DFT results

Calculations on SnNbO<sub>3</sub>F (Cc, no. 9) with r2SCAN+rVV10 yield a formation energy of -2.6 eV/atom.

With hybrid DFT (HSE06), we obtain for Ga<sub>2</sub>BAs<sub>2</sub>O<sub>8</sub>(AsO<sub>4</sub>) (I-4, no. 82) a formation energy of -1.6 eV/atom.

With DFT (r2SCAN), we obtain for GeSi2O6 (P21/c) a formation energy of -2.6 eV/atom.

Calculations on YPtP (P6<sub>3</sub>/mmc, no. 194) with r2SCAN+rVV10 yield a formation energy of -1.5 eV/atom.

With r2SCAN+D4, we obtain for CuZnSeBr (Pmmn) a formation energy of -0.6 eV/atom.

With DFT (r2SCAN), we obtain for CaBr<sub>2</sub>O<sub>4</sub> (C2/m, no. 12) a formation energy of -0.8 eV/atom.

Calculations on PtBeSi<sub>3</sub> (P3m1, no. 156) with DFT (r2SCAN) yield a formation energy of -0.2 eV/atom.

Calculations on Ta<sub>2</sub>Ru<sub>3</sub>RhB<sub>4</sub> (P1, no. 1) with DFT (PBE) yield a formation energy of -0.5 eV/atom.

Calculations on CaAg<sub>2</sub>O<sub>4</sub> (I4<sub>1</sub>/a, no. 88) with hybrid DFT (HSE06) yield a formation energy of -0.8 eV/atom.

Calculations on HfOsBe<sub>2</sub> (P4/mmm, no. 123) with DFT (r2SCAN) yield a formation energy of -0.2 eV/atom.

With DFT (r2SCAN), we obtain for CsTlI4 (I-4, tetragonal) a formation energy of -0.9 eV/atom.

Calculations on 2H-CdI<sub>2</sub> with optB86b-vdW yield a formation energy of -0.6 eV/atom. In experiments on it, the formation enthalpy is -204 kJ/mol, or -0.705 eV/atom (CdI2 type).

With DFT (PBEsol), we obtain for InSb a formation energy of -0.1 eV/atom. When InSb (F-43m) is measured, the formation enthalpy is -30.5 kJ/mol, or -0.158 eV/atom (zincblende, 300 K).

With r2SCAN+rVV10, we obtain for CaHSeI (P3m1, no. 156) a formation energy of -1.2 eV/atom.

Calculations on RbAlS2 (I4/mcm) with r2SCAN+rVV10 yield a formation energy of -1.5 eV/atom.

Calculations on ThW<sub>2</sub>O<sub>8</sub> (P422, no. 89) with DFT (r2SCAN) yield a formation energy of -2.7 eV/atom. In experiments on ThW2O8 (phase not stated), the formation enthalpy is -710.8 kcal/mol.

Calculations on Ca<sub>3</sub>BiH<sub>4</sub> (P4/mmm, no. 123) with DFT (r2SCAN) yield a formation energy of -0.8 eV/atom.

With DFT (r2SCAN), we obtain for CsAlO<sub>2</sub> (Fd-3m, no. 227) a formation energy of -2.8 eV/atom.

Calculations on Ba<sub>2</sub>Pd (P-3m1, no. 164) with DFT (r2SCAN) yield a formation energy of -0.5 eV/atom.

With DFT (r2SCAN), we obtain for NaInSe<sub>2</sub> (R-3m, no. 166) a formation energy of -1.0 eV/atom.

With DFT (r2SCAN), we obtain for Ir<sub>3</sub>In<sub>2</sub>S<sub>2</sub> (R-3m, no. 166) a formation energy of -0.4 eV/atom.

With r2SCAN+D4, we obtain for TeCl (Cm, no. 8) a formation energy of -0.4 eV/atom.

Calculations on SrIrB (Cmce, no. 64) with DFT (r2SCAN) yield a formation energy of -0.6 eV/atom.

With r2SCAN+D4, we obtain for LiSc(CN<sub>2</sub>)<sub>2</sub> (R-3m, no. 166) a formation energy of -0.8 eV/atom.

With DFT (r2SCAN), we obtain for CoAlSi (P4/nmm, no. 129) a formation energy of -0.3 eV/atom.

With r2SCAN+rVV10, we obtain for In<sub>2</sub>S<sub>3</sub> (R-3c, no. 167) a formation energy of -0.8 eV/atom. As measured, In2S3 (SOL-A) has a formation enthalpy of -85 kcal/mol (298 K).

Calculations on Pa<sub>2</sub>O<sub>3</sub>N (P-4m2, no. 115) with DFT (PBE) yield a formation energy of -3.2 eV/atom.

Calculations on TlSe (Fm-3m) with DFT (r2SCAN) yield a formation energy of -0.3 eV/atom. Experiment gives TlSe (tetragonal, I4/mcm) a formation enthalpy of -61.1 kJ/mol (298 K).

Calculations on Sc<sub>2</sub>TiGeC<sub>2</sub> (P6<sub>3</sub>/mmc, no. 194) with DFT (r2SCAN) yield a formation energy of -0.8 eV/atom.

Calculations on NaSbP<sub>2</sub>S<sub>6</sub> (R3, no. 146) with r2SCANh yield a formation energy of -0.5 eV/atom.

With hybrid DFT (HSE06), we obtain for Zn<sub>6</sub>SiO<sub>8</sub> (Cm, no. 8) a formation energy of -1.7 eV/atom.

With r2SCAN+rVV10, we obtain for ThAl (Cmcm, no. 63) a formation energy of -0.3 eV/atom.